Computed values

| formula | symmetry | theory | result |
|---|---|---|---|
| Mg2Rh2Si | P4/mbm | r²SCAN | electrons per atom (filled shells, Rh 4d) 8.7; band centre from the Fermi level (filled shells, Rh 4d) -3.13 eV; electrons per atom (filled shells, Si 3p) 3.0; band centre from the Fermi level (filled shells, Si 3p) -4.33 eV |
| CaNpTiO6 | P-31c | r²SCAN+U | electrons per atom (filled shells, Np 6d) 1.6; band centre from the valence band top (filled shells, Np 6d) -3.58 eV; electrons per atom (filled shells, Np 5f) 3.5; band centre from the valence band top (filled shells, Np 5f) -1.52 eV; electrons per atom (filled shells, Ti 3d) 1.9; band centre from the valence band top (filled shells, Ti 3d) -3.11 eV |
| Mg2CuAu4Sn | R-3m | r²SCAN | electrons per atom (filled shells, Sn 5p) 3.4; band centre from the Fermi level (filled shells, Sn 5p) -3.85 eV |
| Na2Ni3F8 | C2/m | r²SCAN+U | electrons per atom (filled shells, Ni 3d) 8.2; band centre from the valence band top (filled shells, Ni 3d) -1.64 eV; electrons per atom (filled shells, F 2p) 5.7; band centre from the valence band top (filled shells, F 2p) -2.93 eV |
| BaSrAuGeSi2 | Fmmm | r²SCAN | electrons per atom (filled shells, Ba 5p) 6.0; band centre from the Fermi level (filled shells, Ba 5p) -13.45 eV; electrons per atom (filled shells, Au 5d) 9.7; band centre from the Fermi level (filled shells, Au 5d) -5.17 eV; electrons per atom (filled shells, Ge 4s) 1.5; band centre from the Fermi level (filled shells, Ge 4s) -8.83 eV |
| BaPb2AtF5 | P4/nmm | r²SCAN | electrons per atom (filled shells, Ba 5p) 6.0; band centre from the valence band top (filled shells, Ba 5p) -11.38 eV; electrons per atom (filled shells, Pb 6s) 1.9; band centre from the valence band top (filled shells, Pb 6s) -6.21 eV; electrons per atom (filled shells, Pb 6p) 0.9; band centre from the valence band top (filled shells, Pb 6p) -3.85 eV |
| BaPd8As4 | I4/m | r²SCAN | electrons per atom (filled shells, As 4p) 3.6; band centre from the Fermi level (filled shells, As 4p) -4.35 eV |
| Sr3NiRhO6 | R-3c | r²SCAN+U | electrons per atom (filled shells, Ni 3d) 8.2; band centre from the valence band top (filled shells, Ni 3d) -3.82 eV; electrons per atom (filled shells, Rh 4d) 7.0; band centre from the valence band top (filled shells, Rh 4d) -3.44 eV; electrons per atom (filled shells, O 2p) 5.2; band centre from the valence band top (filled shells, O 2p) -3.02 eV |